Computed values

Compound, Space group, Case, Theory, Remark, Result
zincblende tin monocarbide, -, -, vdW-DF-cx, -, calculated Eg 0.7 eV
Ag₃IrY₄, P4/mmm, "(110) facet, 4.9 Å thin film", GGA-PBEsol, -, D(E) averaged from about 0.2 eV below to about 0.2 eV above EF 0.795 states/eV per atom
AlInZr₂, I4̄m2, "(100) facet, 8.3 Å thin film", TM, doubtful: it includes the strain energy of another functional's geometry, surface energy per unit area 1.9 J m⁻²
neptunium, P4/nmm, "(100) facet, 4.6 Å thin film", r²SCAN, -, surface energy per unit area 1.9 J m⁻²
VMnTlCl₆, P312, "(112̄0) facet, 6.3 Å thin film", GGA-PBEsol, -, IP 5.5 eV
CuPt₃Mn, Cmcm, "(001) facet, 5.8 Å thin film", GGA-PBEsol, not the ground state, work function 5.2 eV
InAlPt₆, Fm3̄m, -, r²SCAN, -, crystallographic density Dx 17.61 g cm⁻³; mean NN distance 2.797 Å; lattice parameter along the a axis 7.910 Å; average distance between Pt and its 12 nearest neighbours 2.797 Å
AlAu₃, Fmmm, -, r²SCAN, -, D(E) averaged from about 0.4 eV below to about 0.4 eV above EF 0.266 states/eV per atom